Relaxed structures from a DFT study of an O vacancy near the interface of HfO2 on GaN(0001)

They can include metastable forms and reference structures, such as a clean host or a free molecule. Learned potentials proposed many of the starting structures, and made any amorphous part.

A periodic cell (Ga150H8Hf72N150O145, charge +2), relaxed in HSE06:
525
Lattice="11.037 11.47 0 -11.92 11.47 0 0.3635 -0.1144 23.3649" pbc="T T T"
N 2.144 15.551 0.049
N -1.636 19.345 0.043
N -2.502 2.644 0.142
N 2.573 4.062 0.116
N -1.215 7.896 0.114
N -10.476 10.274 0.075
N 1.007 10.293 0.108
N -5.185 11.916 0.063
N 6.311 11.912 0.098
N -6.153 14.937 0.117
N 5.381 14.916 0.087
N 0.616 1.744 0.237
N -0.504 4.764 0.167
N 4.858 6.441 0.218
N -6.595 6.469 0.2
N 1.824 7.058 0.248
N 7.005 8.648 0.206
N -4.47 8.676 0.207
N -7.316 9.386 0.192
N 4.15 9.375 0.193
N 0.185 13.202 0.183
N -2.939 14.118 0.151
N -0.889 16.227 0.16
N -3.467 5.682 0.307
N -2.12 10.989 0.297
N 9.365 10.978 0.262
N -3.898 17.129 0.282
N 1.415 18.524 0.279
N -8.244 12.512 0.375
N 3.252 12.515 0.381
Ga -3.076 20.577 0.629
Ga 0.547 8.474 0.742
Ga -2.642 9.126 0.696
Ga 3.97 16.1 0.71
Ga 0.108 19.916 0.713
Ga -3.902 3.834 0.816
Ga 4.372 4.634 0.773
Ga -1.647 6.138 0.849
Ga -5.636 10.105 0.838
Ga 5.842 10.093 0.82
Ga -8.667 10.651 0.76
Ga 2.816 10.654 0.765
Ga -3.422 12.36 0.797
Ga 8.071 12.351 0.809
Ga -6.508 13.16 0.839
Ga -4.373 15.299 0.811
Ga -2.067 17.594 0.804
Ga -0.741 2.98 0.881
Ga 1.236 5.284 0.873
Ga -11.786 11.495 0.905
Ga -0.302 11.498 0.928
Ga 4.988 13.153 0.852
Ga 1.852 13.758 0.921
Ga -1.163 14.457 0.869
Ga 0.824 16.752 0.887
Ga -4.827 6.913 0.978
Ga 6.648 6.887 0.971
Ga -7.911 7.687 0.969
Ga 3.548 7.678 0.955
Ga -9.641 13.749 0.953
N 0.502 8.452 2.729
N -2.598 9.196 2.711
N 8.887 9.187 2.67
N -8.751 10.718 2.749
N 4.002 16.098 2.723
N 0.064 19.916 2.709
N -0.807 3.061 2.838
N -3.903 3.867 2.781
N 4.432 4.626 2.763
N 1.344 5.362 2.815
N -1.705 6.153 2.802
N -5.66 10.026 2.794
N 5.816 10.021 2.781
N 2.726 10.723 2.757
N -11.847 11.472 2.826
N -0.37 11.486 2.844
N -3.455 12.28 2.757
N 8.031 12.276 2.761
N -6.535 13.06 2.787
N 4.945 13.064 2.793
N 1.838 13.793 2.848
N -1.245 14.528 2.831
N -4.351 15.33 2.777
N 0.915 16.827 2.824
N -2.142 17.613 2.773
N 2.282 2.317 2.874
N -4.811 6.914 2.876
N 6.665 6.902 2.868
N -7.9 7.686 2.877
N 3.565 7.683 2.867
Ga -2.584 2.581 3.423
Ga 2.691 4.115 3.444
Ga -3.462 5.64 3.446
Ga -6.588 6.385 3.441
Ga 4.883 6.391 3.441
Ga 1.781 7.161 3.419
Ga -1.268 7.952 3.385
Ga -4.346 8.727 3.414
Ga 7.138 8.724 3.381
Ga -7.424 9.483 3.425
Ga 4.053 9.48 3.415
Ga -10.508 10.198 3.404
Ga 0.973 10.205 3.415
Ga -2.159 10.967 3.394
Ga 9.324 10.952 3.378
Ga -5.213 11.793 3.424
Ga 6.267 11.787 3.413
Ga -8.299 12.496 3.407
Ga 3.178 12.502 3.401
Ga -3.025 14.053 3.419
Ga -6.132 14.85 3.403
Ga 5.352 14.854 3.395
Ga 2.269 15.584 3.432
Ga -0.847 16.324 3.441
Ga -3.899 17.107 3.431
Ga 1.347 18.633 3.409
Ga -1.709 19.417 3.356
Ga 0.503 1.79 3.458
Ga -0.41 4.855 3.451
Ga 0.068 13.272 3.47
N 7.12 8.709 5.345
N 9.317 10.974 5.344
N -1.72 19.41 5.333
N 0.484 1.801 5.403
N -2.602 2.575 5.382
N 2.686 4.112 5.393
N -0.411 4.869 5.404
N -3.484 5.646 5.394
N -6.58 6.404 5.388
N 4.893 6.409 5.383
N 1.79 7.163 5.378
N -1.284 7.942 5.356
N -4.361 8.708 5.376
N -7.442 9.463 5.379
N 4.03 9.463 5.368
N -10.535 10.21 5.367
N 0.935 10.213 5.375
N -2.166 10.981 5.362
N -5.232 11.762 5.373
N 6.241 11.762 5.361
N -8.322 12.504 5.363
N 3.147 12.51 5.359
N 0.04 13.28 5.421
N -3.041 14.05 5.391
N -6.13 14.828 5.362
N 5.345 14.83 5.353
N 2.254 15.583 5.383
N -0.847 16.338 5.405
N -3.921 17.116 5.385
N 1.355 18.633 5.371
Ga 2.261 2.307 5.974
Ga -0.841 3.082 6.021
Ga -3.926 3.857 5.994
Ga 4.458 4.627 5.984
Ga 1.353 5.383 6.015
Ga -1.721 6.165 6.014
Ga -4.814 6.928 6.008
Ga 6.662 6.937 5.984
Ga -7.913 7.681 5.991
Ga 3.56 7.685 5.991
Ga 0.47 8.435 6.012
Ga -2.601 9.205 6.024
Ga 8.877 9.201 6
Ga -5.683 9.977 6.007
Ga 5.795 9.975 5.986
Ga -8.773 10.724 5.998
Ga 2.702 10.726 5.992
Ga -0.402 11.478 5.997
Ga 11.079 11.477 5.985
Ga -3.474 12.257 6.007
Ga 8.004 12.251 5.99
Ga -6.56 13.032 5.976
Ga 4.915 13.034 5.968
Ga 1.825 13.787 5.98
Ga -1.285 14.56 6.032
Ga -4.366 15.334 5.997
Ga 4.023 16.093 5.994
Ga 0.926 16.854 6.004
Ga -2.159 17.643 5.997
Ga 0.033 19.903 5.998
N 2.252 2.297 7.925
N 4.451 4.63 7.923
N 6.643 6.947 7.943
N 5.774 9.972 7.938
N 2.679 10.721 7.943
N 11.07 11.483 7.946
N 7.988 12.242 7.946
N -6.561 13.024 7.925
N 4.901 13.025 7.918
N 1.804 13.787 7.934
N 7.102 15.328 7.948
N 4.012 16.093 7.934
N -0.85 3.082 7.992
N 1.343 5.374 7.979
N -1.737 6.165 7.973
N -4.83 6.932 7.974
N 3.544 7.684 7.952
N 0.451 8.426 7.971
N -2.612 9.211 7.989
N 8.865 9.203 7.963
N -5.7 9.973 7.963
N -8.783 10.718 7.955
N -0.42 11.486 7.962
N -3.49 12.255 7.973
N -1.301 14.567 8.045
N -4.372 15.344 7.965
N 0.918 16.849 7.975
N -2.169 17.648 7.96
N 3.109 19.146 7.955
N 0.02 19.894 7.959
Ga 2.693 4.084 8.511
Ga -8.324 12.511 8.531
Ga 3.138 12.507 8.53
Ga 0.059 13.251 8.545
Ga -6.161 14.818 8.523
Ga 5.327 14.809 8.536
Ga 2.263 15.566 8.546
Ga 0.492 1.79 8.558
Ga -0.437 4.886 8.603
Ga -3.502 5.651 8.577
Ga 4.877 6.417 8.559
Ga 1.787 7.167 8.591
Ga -4.379 8.718 8.629
Ga 7.095 8.727 8.616
Ga -7.455 9.445 8.592
Ga 4.02 9.461 8.582
Ga 0.912 10.207 8.568
Ga -2.177 10.983 8.645
Ga 9.31 10.976 8.602
Ga -5.258 11.744 8.595
Ga 6.213 11.745 8.567
Ga -3.104 14.029 8.574
Ga 8.399 14.023 8.557
Ga -0.856 16.4 8.581
Ga -3.946 17.164 8.557
Ga 4.432 17.876 8.574
Ga 1.351 18.641 8.596
Ga -1.743 19.422 8.643
Ga 0.477 21.677 8.552
Ga -1.308 7.933 8.659
N 2.708 4.042 10.447
N 0.503 1.787 10.543
N -3.525 5.65 10.531
N 4.847 6.411 10.512
N 4.01 9.468 10.539
N 0.894 10.207 10.511
N 6.198 11.755 10.518
N -8.297 12.508 10.479
N 3.118 12.508 10.462
N 8.367 14.007 10.525
N -6.163 14.826 10.455
N 5.31 14.809 10.472
N 2.283 15.538 10.493
N -3.967 17.203 10.499
N 4.398 17.872 10.531
N 0.479 21.663 10.498
N -0.456 4.874 10.596
N 1.762 7.139 10.569
N -1.321 7.93 10.629
N -4.403 8.74 10.589
N 7.079 8.762 10.573
N -7.469 9.433 10.56
N -2.185 11.004 10.607
N 9.319 10.985 10.564
N -5.255 11.752 10.552
N 0.034 13.277 10.56
N -3.11 14.04 10.638
N -0.874 16.379 10.617
N 1.318 18.606 10.574
N -1.746 19.42 10.61
Ga -1.313 14.566 10.782
Ga -0.885 3.055 11.024
Ga 1.376 5.29 11.028
Ga 7.053 15.329 11.049
Ga -4.435 15.434 11.007
Ga 2.296 2.275 11.071
Ga 4.438 4.619 11.083
Ga -4.852 6.939 11.09
Ga 6.601 6.994 11.145
Ga -8.795 10.731 11.051
Ga 2.663 10.736 11.085
Ga 11.091 11.45 11.146
Ga 7.952 12.196 11.142
Ga 4.88 13.035 11.108
Ga -6.548 13.06 11.119
Ga 1.838 13.768 11.087
Ga 4.038 16.08 11.136
Ga 0.966 16.778 11.112
Ga 3.539 7.696 11.152
Ga 0.448 8.455 11.175
Ga -5.736 10.011 11.25
Ga -0.407 11.456 11.199
Ga 3.074 19.133 11.193
Ga 0.018 19.92 11.181
Ga -1.803 6.16 11.309
Ga -2.639 9.21 11.341
Ga 8.842 9.221 11.324
Ga 5.746 10.022 11.25
Ga -3.528 12.2 11.281
Ga -2.251 17.671 11.289
O 1.779 5.084 12.839
O -4.677 15.647 12.824
O -1.075 2.71 12.851
O -5.125 6.926 12.92
H -2.677 9.336 12.894
H 8.815 9.312 12.881
O -8.888 10.946 12.87
O 2.535 10.915 12.898
O 4.726 13.019 12.912
O 6.968 15.283 12.927
O 1.369 16.608 12.933
O 4.446 4.513 12.963
O 6.223 7.096 12.964
O 3.367 7.858 13.007
O -11.596 11.416 13.008
O -0.236 11.554 13.017
O -6.435 13.117 12.986
O -9.509 13.648 13.003
O 1.822 13.849 12.988
O 4.217 15.976 13.041
O -2.09 6.201 13.119
O 0.679 8.486 13.068
O -5.922 10.112 13.139
O 5.644 10.171 13.131
O 7.829 12.106 13.064
O -2.496 17.7 13.089
O 2.921 19.174 13.086
O 0.242 19.971 13.088
O -3.783 12.214 13.189
Hf 1.62 6.83 13.845
Hf 8.197 13.996 13.872
Hf 0.388 1.803 13.953
Hf -6.298 8.229 14.012
Hf -4.43 14.031 13.987
Hf 1.068 18.335 14.001
Hf -7.869 12.216 14.068
Hf 2.663 15.342 14.144
Hf -5.873 16.868 14.07
Hf 2.958 3.863 14.152
Hf -5.121 5.227 14.155
Hf 4.99 8.465 14.248
Hf 3.661 12.085 14.193
Hf 0.299 12.994 14.214
Hf -10.352 10.234 14.272
Hf 1.53 9.842 14.437
Hf 7.09 11.072 14.684
O -4.508 8.868 14.821
Hf -4.414 10.937 14.838
O -2.87 15.109 14.775
O 1.11 3.398 14.901
O 0.075 6.05 14.904
O 4.691 6.557 14.9
O -0.469 17.226 14.925
Hf -1.913 6.023 15.047
O -6.496 6.445 14.988
O 6.853 9.014 15.003
O 3.534 10.117 15.023
Hf -2.542 17.34 14.989
O -2.442 4.026 15.076
O 1.656 11.922 15.104
O -5.886 14.893 15.1
O -1.177 1.678 15.282
O 2.524 5.519 15.295
O -8.612 10.666 15.285
O -10.739 12.069 15.342
O 2.191 16.954 15.31
O 1.975 8.027 15.42
O -6.345 11.842 15.449
O -1.313 12.967 15.382
O -8.333 13.722 15.447
O 1.054 14.569 15.373
O 7.325 13.105 15.524
O 3.55 13.835 15.466
O -4.553 17.362 15.491
O -3.891 6.28 15.646
O 5.25 11.82 15.552
O -4.144 12.913 15.74
O 5.712 15.454 15.692
O -0.545 21.159 15.727
O 0.08 9.872 15.826
O 8.721 10.62 15.82
O 1.287 19.213 15.762
O -7.122 8.646 15.896
O -2.76 10.429 15.856
O -2.351 19.092 16.147
O -1.742 7.719 16.347
Hf 0.795 4.77 16.428
O 4.585 8.441 16.392
Hf 0.469 16.246 16.48
Hf 3.199 18.358 16.525
Hf 3.537 6.821 16.64
Hf -3.634 8.5 16.584
Hf 10.585 11.443 16.612
Hf 7.981 8.826 16.678
Hf -1.118 11.355 16.672
Hf 5.607 13.638 16.714
Hf -2.651 14.254 16.674
Hf -7.249 10.478 16.838
Hf -6.049 13.587 16.793
Hf -1.994 2.876 16.871
O -1.321 4.896 16.945
O -5.1 10.114 16.923
Hf 4.416 10.393 16.976
O -2.72 16.41 17.002
O 4.985 5.362 17.128
O 6.425 10.174 17.201
Hf 2.138 13.555 17.21
Hf -0.452 19.732 17.235
O 0.219 3.027 17.339
Hf -9.549 13.511 17.314
O 4.395 16.904 17.266
O 2.503 4.183 17.374
Hf -4.634 5.266 17.432
Hf 0.087 8.369 17.358
O 0.415 12.553 17.471
O -4.541 14.681 17.484
O -0.762 15.013 17.48
O 7.182 14.744 17.577
O 2.015 15.658 17.584
Hf -4.861 16.786 17.576
O 0.622 6.348 17.69
O -0.168 17.688 17.695
O -8.44 11.84 17.84
O 3.153 11.863 17.75
O 0.939 0.722 17.925
O -4.682 7.364 17.917
O 7.134 7.356 17.879
O 1.96 8.799 17.912
O -2.119 12.653 17.952
O 9.455 12.67 17.985
O -1.409 21.411 18.049
O -0.775 10.043 18.222
O -5.944 12.072 18.218
O -7.543 14.11 18.162
O 1.153 20.355 18.157
O 5.658 12.246 18.311
O 3.996 14.213 18.253
O -3.251 9.343 18.611
O -7.031 9.543 18.641
O 2.853 18.242 18.579
O 3.374 6.615 18.695
O 8.219 9.435 18.746
Hf 3.96 4.628 18.782
O -2.995 5.786 18.754
Hf -1.716 16.802 18.798
Hf -1.034 5.611 18.869
O 4.515 9.721 18.889
Hf 3.469 16.237 18.942
Hf -5.077 10.326 19.038
Hf -0.503 13.515 19.112
Hf -0.011 2.023 19.247
O -0.944 7.64 19.184
Hf 6.476 10.465 19.247
O 5.588 16.208 19.244
O -3.647 17.059 19.233
O -1.757 18.914 19.171
O 1.53 13.845 19.332
O -5.974 16.121 19.273
O 2.006 2.612 19.382
O -1.265 3.665 19.483
Hf -8.629 8.584 19.581
Hf 2.945 8.621 19.598
O -1.961 14.936 19.621
Hf -3.594 7.481 19.745
Hf -7.606 12.321 19.729
Hf 4.008 12.538 19.657
Hf -3.946 18.995 19.794
Hf -1.815 10.274 19.928
Hf 9.755 10.273 19.902
O -3.546 11.432 20.312
O -0.541 11.886 20.323
O -5.071 8.778 20.397
O 2.439 10.396 20.398
O -8.819 10.482 20.397
O 8.002 11.517 20.427
O -0.103 0.387 20.488
O 6.481 8.808 20.48
O 1.581 16.271 20.489
O -6.126 11.276 20.651
O 5.217 13.873 20.731
O 1.469 7.632 20.842
O 5.374 11.442 20.765
O -6.373 13.734 20.756
O 1.033 18.877 20.842
O -0.43 21.011 20.84
O 3.988 4.564 20.941
O 1.454 4.982 20.887
O -1.373 5.807 21.032
O -2.419 8.59 21.015
O -1.632 17.124 21.035
O 4.062 7.616 21.076
O -7.455 7.659 21.131
O 3.905 16.328 21.071
O -2.769 20.152 21.101
O -0.248 9.689 21.19
O -0.334 14.247 21.235
O 7.649 14.715 21.228
Hf -5.766 15.719 21.186
Hf 5.859 15.808 21.152
Hf -0.974 19.078 21.225
O 0.118 2.725 21.294
O -4.519 6.394 21.266
Hf -0.546 7.705 21.323
O -9.004 12.771 21.291
O 2.578 12.79 21.301
O -4.011 14.637 21.286
O -5.054 17.815 21.308
Hf -4.787 12.597 21.407
Hf 2.056 3.176 21.502
Hf -10.328 11.095 21.474
Hf 1.099 11.166 21.501
Hf 6.772 12.714 21.492
Hf 1.572 14.535 21.451
Hf -1.451 3.855 21.649
Hf 2.723 6.253 21.674
Hf -2.005 15.236 21.655
Hf 2.401 17.66 21.735
Hf 5.771 7.936 22.097
Hf -5.709 7.982 22.095
H 9.757 10.982 22.618
H -3.208 5.798 22.68
H -1.684 10.922 22.65
H -7.974 12.495 22.727
H 3.542 12.483 22.728
H -3.702 17.238 22.662
